DFT-r2SCAN predicts that Li2MgAl5 in I4/mmm, #139 has an average formation energy E_f for a vacancy set of 0.80 eV.
G₀W₀@r²SCAN gives LiTl3O2 in C2/m (against: GaAs) a theoretical QP gap at the G0W0 level of 1.63 eV.
DFT-r2SCAN predicts that RaF2(1 1 1) surface in Fm-3m, #225 has an ionization energy of 7.35 eV.
DFT-r2SCAN gives HoZrAl4(1 1 1) surface in F-43m, #216 a specific surface energy of 1.48 J m⁻².
DFT-r2SCAN predicts that Ta5Mo4Fe in R-3m, #166 has an elastic shear modulus of 96 GPa and a modulus of elasticity in tension of 254 GPa.
r²SCAN+rVV10 gives Ga3AsTeSe2 in Cm, #8 a density ρ of 5.34 g/cm³, an energy above the convex hull of competing phases of 42 meV per atom and a cohesive energy (E_coh) of 3.38 eV per atom.
DFT-r2SCAN gives Y2AuGe in Amm2, #38 a surface energy γ of the lowest-energy face in its most stable termination of 1.18 J m⁻².
r²SCAN+rVV10 predicts that Y4C2I5 in C2/m has an average volume per atom of 28.4 A^3/atom.
r²SCAN+U gives RbCrUO6 in P21/c, #14 an elastic shear modulus of 21 GPa and a modulus of elasticity in tension of 53 GPa.
DFT-r2SCAN predicts that NbMnIr in Imma, #74 has a largest site-resolved magnetic moment of 3.04 μ_B, a μ_0M_s of 0.00 T, a magnitude of the spin polarization at the Fermi level of 0.00 % and a ferromagnetic stabilization energy relative to the lowest competing magnetic order of -156 meV per magnetic atom.
DFT-r2SCAN predicts that Ti3V2N3 in I4/mmm has an average volume per atom of 10.5 A^3/atom.
DFT-r2SCAN gives NiCuBi2 in P-3m1 an average formation energy E_f for a vacancy set of 0.99 eV.
DFT-r2SCAN gives the (021) surface of Ba2Zr3S8 in C2/m a specific surface energy of 0.47 J m⁻².
DFT-r2SCAN gives the (212) surface of TbCdSn2 in P4/mmm a workfunction of 3.91 eV.
DFT-r2SCAN gives Ti3Mn2Au in P-3m1 a formation energy from the elements of -0.20 eV per atom.
DFT-r2SCAN predicts that CaNd5In3 in P-62m, #189 has a density ρ of 6.58 g/cm³, an energy above the convex hull of competing phases of -3 meV per atom and a density of states at the Fermi level of 0.40 per eV per atom.